Calculated properties

* LaAg₂ intermetallic [No. 74], structure optimized with r2SCAN, axes chosen so that c > b > a: DFT-HSE06 ballistic conductance per unit area across the (111) plane 0.510 ×10¹⁵ S/m²
* NbSiAs [P4/nmm], r2SCAN structure: DFT-HSE06 ballistic conductance per unit area across the (001) plane 0.137 ×10¹⁵ S/m², ballistic conductance per unit area across the (100) plane 0.160 ×10¹⁵ S/m², ballistic conductance per unit area across the (110) plane 0.158 ×10¹⁵ S/m², ballistic conductance per unit area across the (101) plane 0.160 ×10¹⁵ S/m², ballistic conductance per unit area across the (111) plane 0.158 ×10¹⁵ S/m²
* Li2PdGa [F-43m], r2SCAN structure: LAK ballistic conductance per unit area across the (001) plane 0.943 ×10¹⁵ S/m², ballistic conductance per unit area across the (110) plane 0.897 ×10¹⁵ S/m², ballistic conductance per unit area across the (111) plane 0.915 ×10¹⁵ S/m²
* PtHg [P4/mmm], r2SCAN structure: r2SCAN+SOC ballistic conductance per unit area across the (001) plane 0.789 ×10¹⁵ S/m², ballistic conductance per unit area across the (100) plane 0.574 ×10¹⁵ S/m², ballistic conductance per unit area across the (110) plane 0.491 ×10¹⁵ S/m², ballistic conductance per unit area across the (101) plane 0.589 ×10¹⁵ S/m², ballistic conductance per unit area across the (111) plane 0.565 ×10¹⁵ S/m²
* HfCd intermetallic [No. 129], geometry optimized at the r²SCAN level: DFT-HSE06 ballistic conductance per unit area across the (001) plane 0.349 ×10¹⁵ S/m², ballistic conductance per unit area across the (100) plane 0.435 ×10¹⁵ S/m², ballistic conductance per unit area across the (110) plane 0.474 ×10¹⁵ S/m², ballistic conductance per unit area across the (101) plane 0.436 ×10¹⁵ S/m², ballistic conductance per unit area across the (111) plane 0.477 ×10¹⁵ S/m²
* La₃Ga intermetallic [No. 221], geometry optimized at the r²SCAN level: LAK (remark: the lattice has imaginary phonons at 295 K in one or more functionals) ballistic conductance per unit area across the (001) plane 0.641 ×10¹⁵ S/m², ballistic conductance per unit area across the (110) plane 0.658 ×10¹⁵ S/m², ballistic conductance per unit area across the (111) plane 0.664 ×10¹⁵ S/m²
* NaAuGe (sodium gold germanide) [No. 44], structure optimized with r2SCAN, axes chosen so that c > b > a: r2SCAN+SOC ballistic conductance per unit area across the (111) plane 0.443 ×10¹⁵ S/m²
* CrB-type ScSi: DFT-r2SCAN (remark: not checked against measurements) ballistic conductance per unit area across the (111) plane 0.608 ×10¹⁵ S/m², average Sharvin conductance per unit area over all plane orientations 0.501 ×10¹⁵ S/m²
* D019 MoRh3 [P63/mmc], r2SCAN structure: r2SCAN+SOC ballistic conductance per unit area across the (0001) plane 0.844 ×10¹⁵ S/m², ballistic conductance per unit area across the (10-10) plane 0.741 ×10¹⁵ S/m², ballistic conductance per unit area across the (11-20) plane 0.745 ×10¹⁵ S/m², ballistic conductance per unit area across the (10-11) plane 0.868 ×10¹⁵ S/m²
* YNb6Sn6 [P6/mmm], r2SCAN structure: DFT-r2SCAN ballistic conductance per unit area across the (0001) plane 0.127 ×10¹⁵ S/m², ballistic conductance per unit area across the (10-10) plane 0.167 ×10¹⁵ S/m², ballistic conductance per unit area across the (11-20) plane 0.170 ×10¹⁵ S/m², ballistic conductance per unit area across the (10-11) plane 0.161 ×10¹⁵ S/m²
* Ca3Au4 [R-3], r2SCAN structure: DFT-r2SCAN ballistic conductance per unit area across the (0001) plane 0.345 ×10¹⁵ S/m², ballistic conductance per unit area across the (10-10) plane 0.311 ×10¹⁵ S/m², ballistic conductance per unit area across the (11-20) plane 0.310 ×10¹⁵ S/m², ballistic conductance per unit area across the (10-11) plane 0.345 ×10¹⁵ S/m²
* La₂Ru₃Ge₅ (lanthanum ruthenium germanide) [No. 72], after r2SCAN structural relaxation, unit cell with c < a < b: LAK ballistic conductance per unit area across the (111) plane 0.110 ×10¹⁵ S/m²
* W₂CoB₂ (tungsten cobalt boride) [No. 71]: DFT-HSE06 (remark: not checked against measurements; this method has a lower state, which isn't used) ballistic conductance per unit area across the (111) plane 0.731 ×10¹⁵ S/m², average Sharvin conductance per unit area over all plane orientations 0.728 ×10¹⁵ S/m²
* Pt₅Ga₃ intermetallic [No. 65], after r2SCAN structural relaxation, unit cell with c < a < b: DFT-PBEsol (remark: the lattice has imaginary phonons at 295 K in one or more functionals) ballistic conductance per unit area across the (111) plane 0.526 ×10¹⁵ S/m²
* LaRu2Ge2 [I4/mmm], r2SCAN structure: r2SCAN+SOC ballistic conductance per unit area across the (001) plane 0.584 ×10¹⁵ S/m², ballistic conductance per unit area across the (100) plane 0.321 ×10¹⁵ S/m², ballistic conductance per unit area across the (110) plane 0.341 ×10¹⁵ S/m², ballistic conductance per unit area across the (101) plane 0.380 ×10¹⁵ S/m², ballistic conductance per unit area across the (111) plane 0.350 ×10¹⁵ S/m²
* ReAl₁₂ intermetallic [No. 204], geometry optimized at the r²SCAN level: DFT-r2SCAN ballistic conductance per unit area across the (001) plane 0.305 ×10¹⁵ S/m², ballistic conductance per unit area across the (110) plane 0.322 ×10¹⁵ S/m², ballistic conductance per unit area across the (111) plane 0.320 ×10¹⁵ S/m²
* CuS₂ (copper sulfide) [No. 58]: r2SCAN+SOC (remark: not checked against measurements) ballistic conductance per unit area across the (001) plane 0.583 ×10¹⁵ S/m², ballistic conductance per unit area across the (100) plane 0.710 ×10¹⁵ S/m², ballistic conductance per unit area across the (010) plane 0.491 ×10¹⁵ S/m², ballistic conductance per unit area across the (110) plane 0.663 ×10¹⁵ S/m², ballistic conductance per unit area across the (101) plane 0.614 ×10¹⁵ S/m², ballistic conductance per unit area across the (011) plane 0.582 ×10¹⁵ S/m²
* CsCl-type OsAl, geometry optimized at the r²SCAN level: DFT-r2SCAN ballistic conductance per unit area across the (001) plane 1.26 ×10¹⁵ S/m², ballistic conductance per unit area across the (110) plane 1.36 ×10¹⁵ S/m², ballistic conductance per unit area across the (111) plane 1.38 ×10¹⁵ S/m²
* Pt₃O₄ (platinum oxide) [No. 223], geometry optimized at the r²SCAN level: DFT-HSE06 ballistic conductance per unit area across the (001) plane 0.361 ×10¹⁵ S/m², ballistic conductance per unit area across the (110) plane 0.413 ×10¹⁵ S/m², ballistic conductance per unit area across the (111) plane 0.454 ×10¹⁵ S/m²
* CaCuBi intermetallic [No. 194], geometry optimized at the r²SCAN level: DFT-r2SCAN (remark: without dispersion, so weakly bound layers or chains may lie too far apart; its Fermi surface is small, so slight doping could change this greatly; it has a gap, or nearly one, in some functional, so may be no metal) ballistic conductance per unit area across the (0001) plane 0.00648 ×10¹⁵ S/m², ballistic conductance per unit area across the (10-10) plane 0.0148 ×10¹⁵ S/m², ballistic conductance per unit area across the (11-20) plane 0.0150 ×10¹⁵ S/m², ballistic conductance per unit area across the (10-11) plane 0.0137 ×10¹⁵ S/m²
* AlB2-type HfB2 [P6/mmm], r2SCAN structure: DFT-HSE06 ballistic conductance per unit area across the (0001) plane 0.332 ×10¹⁵ S/m², ballistic conductance per unit area across the (10-10) plane 0.353 ×10¹⁵ S/m², ballistic conductance per unit area across the (11-20) plane 0.355 ×10¹⁵ S/m², ballistic conductance per unit area across the (10-11) plane 0.353 ×10¹⁵ S/m²
* RbAg₅Se₃ (rubidium silver selenide) [No. 125], geometry optimized at the r²SCAN level: LAK (remark: its Fermi surface is small, so slight doping could change this greatly) ballistic conductance per unit area across the (001) plane 0.00385 ×10¹⁵ S/m², ballistic conductance per unit area across the (100) plane 0.00526 ×10¹⁵ S/m², ballistic conductance per unit area across the (110) plane 0.00512 ×10¹⁵ S/m², ballistic conductance per unit area across the (101) plane 0.00505 ×10¹⁵ S/m², ballistic conductance per unit area across the (111) plane 0.00501 ×10¹⁵ S/m²
* YPtSn [Pnma], r2SCAN structure, axes b < a < c: DFT-r2SCAN ballistic conductance per unit area across the (001) plane 0.326 ×10¹⁵ S/m², ballistic conductance per unit area across the (100) plane 0.336 ×10¹⁵ S/m², ballistic conductance per unit area across the (010) plane 0.516 ×10¹⁵ S/m², ballistic conductance per unit area across the (110) plane 0.465 ×10¹⁵ S/m², ballistic conductance per unit area across the (101) plane 0.333 ×10¹⁵ S/m², ballistic conductance per unit area across the (011) plane 0.485 ×10¹⁵ S/m²
* Lu₂ReC₂ (lutetium rhenium carbide) [No. 62], at the r2SCAN equilibrium geometry, lattice constants ordered b < a < c: LAK ballistic conductance per unit area across the (111) plane 0.322 ×10¹⁵ S/m²
* LaPdSn₂ intermetallic [No. 63], at the r2SCAN equilibrium geometry, lattice constants ordered a < c < b: r2SCAN+SOC ballistic conductance per unit area across the (111) plane 0.420 ×10¹⁵ S/m²
* Heusler Cu₂ScAl: TASK (remark: not checked against measurements) ballistic conductance per unit area across the (001) plane 0.569 ×10¹⁵ S/m², ballistic conductance per unit area across the (110) plane 0.594 ×10¹⁵ S/m², ballistic conductance per unit area across the (111) plane 0.635 ×10¹⁵ S/m², average Sharvin conductance per unit area over all plane orientations 0.604 ×10¹⁵ S/m²
* LiB (lithium boride) [No. 194]: LAK (remark: not checked against measurements; the lattice has imaginary phonons at 295 K in one or more functionals) ballistic conductance per unit area across the (0001) plane 0.764 ×10¹⁵ S/m², ballistic conductance per unit area across the (10-10) plane 0.197 ×10¹⁵ S/m², ballistic conductance per unit area across the (11-20) plane 0.201 ×10¹⁵ S/m², ballistic conductance per unit area across the (10-11) plane 0.576 ×10¹⁵ S/m², average Sharvin conductance per unit area over all plane orientations 0.426 ×10¹⁵ S/m²
* W₂B (tungsten boride) [No. 140], geometry optimized at the r²SCAN level: DFT-r2SCAN (remark: the lattice has imaginary phonons at 295 K in one or more functionals) ballistic conductance per unit area across the (001) plane 0.964 ×10¹⁵ S/m², ballistic conductance per unit area across the (100) plane 0.825 ×10¹⁵ S/m², ballistic conductance per unit area across the (110) plane 0.866 ×10¹⁵ S/m², ballistic conductance per unit area across the (101) plane 0.917 ×10¹⁵ S/m², ballistic conductance per unit area across the (111) plane 0.904 ×10¹⁵ S/m²
* YPd5Al2 [I4/mmm], r2SCAN structure: DFT-r2SCAN ballistic conductance per unit area across the (001) plane 0.240 ×10¹⁵ S/m², ballistic conductance per unit area across the (100) plane 0.376 ×10¹⁵ S/m², ballistic conductance per unit area across the (110) plane 0.423 ×10¹⁵ S/m², ballistic conductance per unit area across the (101) plane 0.375 ×10¹⁵ S/m², ballistic conductance per unit area across the (111) plane 0.417 ×10¹⁵ S/m²
* RbAu₃Ga₂ intermetallic [No. 62], structure optimized with r2SCAN, axes chosen so that a > c > b: DFT-PBEsol ballistic conductance per unit area across the (111) plane 0.269 ×10¹⁵ S/m²
* LaCoGe₃ (lanthanum cobalt germanide) [No. 107], geometry optimized at the r²SCAN level: LAK ballistic conductance per unit area across the (001) plane 0.374 ×10¹⁵ S/m², ballistic conductance per unit area across the (100) plane 0.333 ×10¹⁵ S/m², ballistic conductance per unit area across the (110) plane 0.336 ×10¹⁵ S/m², ballistic conductance per unit area across the (101) plane 0.357 ×10¹⁵ S/m², ballistic conductance per unit area across the (111) plane 0.345 ×10¹⁵ S/m²
* Zr₂Be₁₇ intermetallic [No. 166], geometry optimized at the r²SCAN level: DFT-r2SCAN ballistic conductance per unit area across the (0001) plane 0.417 ×10¹⁵ S/m², ballistic conductance per unit area across the (10-10) plane 0.409 ×10¹⁵ S/m², ballistic conductance per unit area across the (11-20) plane 0.399 ×10¹⁵ S/m², ballistic conductance per unit area across the (10-11) plane 0.410 ×10¹⁵ S/m²